1. an O vacancy with added N near the interface of amorphous HfO2 on amorphous In2O3, 0.0 Å into the amorphous HfO2 from interface 1: HSE06 (remark: one site in one model; a metastable level; includes a wider rearrangement of the stack; this method missed its lab check) E<sub>t</sub> − E<sub>v</sub> (+3/+2), a-In<sub>2</sub>O<sub>3</sub> 1.85 eV, E<sub>t</sub> − E<sub>v</sub> (+2/+1), a-In<sub>2</sub>O<sub>3</sub> 1.85 eV